{"compound": "amorphous Ru₅₀Ta₅₀ (a-Ru₅₀Ta₅₀)", "system": "prepared by the melt-quenching technique", "method": "DFT (PBEsol)", "remark": "a learned potential made the glass", "density of states at the Fermi level [states/(eV atom)]": 0.76}
{"compound": "amorphous Si₄₆N₃₂C₂₆H₂₈ (SiCN:H, [H] = 21 at.%)", "system": "reaction Si-C + HCl → Si-Cl + H-C of one molecule with one Si-C bond, at one 1.94 Å bond picked for a low transition state, with the attacked Si bonded to 2 N and 2 C, and the leaving C to 4 Si at angles of 85°, 91° and 134° to the bond, in the product", "method": "r²SCAN+rVV10", "remark": "the glass is a bond-switching model", "partial charge of the attacked silicon from Bader analysis [e]": 2.87, "leaving C Bader charge [e]": -2.15, "net atomic charge of the molecule's Cl from Bader analysis [e]": -0.73, "Bader charge q(H) of the transferred atom [e]": 0.00}
{"compound": "step AlF* + H* ⟶ HF* + Al* on the mixed Al/Ru-terminated RuAl(110) slab", "method": "r²SCAN+rVV10//rev-vdW-DF2", "remark": "this method puts whole depositions too far uphill; the slab's lower magnetic state isn't used", "reaction energy for separately adsorbed reactants and products [eV]": 2.53}
{"compound": "InGaZnO₄ (amorphous)", "system": "reaction In-O + HBr → In-Br + H-O of one molecule with one In-O bond, product, typical 2.19 Å bond, attacked In [6 O], leaving O [4 In, 108°, 112° and 139° to the bond]", "method": "r²SCAN+rVV10", "remark": "a learned potential made the glass; other bonds change too; the molecule falls apart with no barrier; the attacked bond doesn't fully break", "r(In_attacked–O_leaving) [angstrom]": 2.49, "In–Br distance (attacked atom to the molecule's Br) [angstrom]": 2.64, "r(Br_mol···H_transferred) [angstrom]": 2.12, "O···H distance (leaving atom to transferred atom) [angstrom]": 0.98}